SiCl3 adsorbed on α-cristobalite SiO2(101) with 4.9 single silanols per nm², coverage 0.61 per nm², intact by r²SCAN+rVV10 → E_def(surface) 0.08 eV, adsorbate deformation energy 0.02 eV, interaction energy of adsorbate and substrate frozen in their adsorbed geometries -0.58 eV, E_ads,nl (nonlocal dispersion part of the adsorption energy) -0.26 eV, ΔZPE of adsorption 0.01 eV, highest harmonic wavenumber of the adsorbate 576 cm-1